DFT results

According to ωB97X-D3(BJ), the reactant complex of the gas-phase silylation Sc(N(CH3)2)3 + Si2H6 → Sc(N(CH3)2)2(SiH3) + SiH3N(CH3)2 (singlet) has a Sc-N internuclear distance for the bond broken in going from reactants to products of 2.03 Å, a Mayer bond order for the scandium–nitrogen bond that undergoes cleavage in the reaction of 0.80, a scissile Si–Si bond distance of 2.32 Å, a MBO(Si–Si), bond broken by the reaction of 0.93, a separation of the scandium and silicon atoms between which the reaction forms a bond of 3.05 Å and a Mayer bond order (MBO) of the Sc–Si bond created during the reaction of 0.20.

At the B3LYP-D4/C-PCM level, the second transition state in the aqueous cleavage of the Sc-N bond of ScF2(H2O)-NHSc(OH)2(H2O) (a cluster model of ScN) by H3PO4 (3 further explicit waters, etchant at 1 mol/L, a path on which the metal first binds the new group; at this point: Sc-N breaks and H transfer) shows an internuclear distance of the scissile Sc–N bond to the leaving group of 2.883 Å and an absolute value of the imaginary frequency of 225 1/cm.